Simulation summary

1. KZnP (space group P63/mmc): r²SCAN+rVV10 net magnetic moment 0.0 μB/atom